Calculated properties

With r2SCAN, we obtain for a (001)-oriented surface of orthorhombic La4O4Se3 (Amm2, no. 38) a surface energy γ of 0.8 J/m^2.
With r2SCAN, we obtain for a (10-10)-oriented surface of hexagonal Zr2CAs (P63/mmc, no. 194) a surface energy γ of 1.4 J/m^2.
Calculations on a (11-26)-oriented surface of nordenskiöldine (CaSn(BO3)2) with r2SCAN yield a surface energy γ of 1.0 J/m^2.
Calculations on a (001)-oriented surface of tetragonal Bi2O2S (I4/mmm, no. 139) with r2SCAN yield a surface energy γ of 0.4 J/m^2.
Calculations on a (110)-oriented surface of orthorhombic LaS5 (Cmcm, no. 63) with r²SCAN+D4 (remark: perhaps lowered by a distortion) yield a surface energy γ of 0.1 J/m^2.
Calculations on the (101) surface of Cd5OS4 (I-4m2) with r2SCAN yield a surface energy γ of 0.6 J/m^2.
With r2SCAN, we obtain for the (100) surface of Sr(NO3)2 (Pa-3) a surface energy γ of 0.3 J/m^2.
With r2SCAN, we obtain for a (101)-oriented surface of tetragonal ErCoC (P42/mmc, no. 131) a surface energy γ of 1.9 J/m^2.